compound; system; theory; remark; result
4H-silicon carbide; nearest-neighbor Mg_Si–C_Si pair, 4H polytype, charge +1, spin 3/2, on the hexagonal site of Si and the quasi-cubic site of Si, about Cs symmetry, nucleus: C with 3 Si at 1.86 Å and 1 Mg at 2.24 Å, 5.23 Å from the atom with the most spin; PBEsol on HSE06 geometries; -; "isotropic ¹³C hyperfine coupling constant 9.80 MHz; dipolar ¹³C hyperfine coupling constant T (A∥ = a_iso + 2T) 8.63 MHz; site spin magnetisation (Voronoi-cell integration) 0.295 electrons"
nitrogen vacancy near the Al2SiO5/GaN(0001) interface; depth 1.5 Å in the GaN, Ga-polar (0001) face against Al2SiO5, interface 1; DFT-r2SCAN; "one site in one model; a metastable level in HSE06; the same calculation in HSE06 missed its lab check"; ε(0/-1) − E_VBM, GaN 2.19 eV